* second transition state in the aqueous cleavage of the Zn-O bond of Zn(OH)(H2O)2-OZn(OH)(H2O)2 (a cluster model of an oxide of In, Ga, Zn or Sn, such as IGZO or ITO) by two HF, 3 further explicit waters, etchant at 1 mol/L, its parts already together, a path on which the metal first binds the new group; at this point: Zn-F forms: ωB97M-V/SMD//B3LYP-D4 Zn-O Wiberg bond order (bond to the leaving group) 0.17, IAO-derived charge of the zinc center 1.56 e, intrinsic atomic orbital (IAO) charge of the departing oxygen -1.08 e, Wiberg bond order of the Zn–F bond being formed 0.04